Simulation summary

[B2GP-PLYP-D3(BJ)//ωB97X-D3(BJ)] gaseous LuI3, name: lutetium triiodide (remark: not checked against measurements; probably a little low, as the bonds to iodine come out too short): EA_vert = 1.50 eV, anion vertical detachment energy = 1.74 eV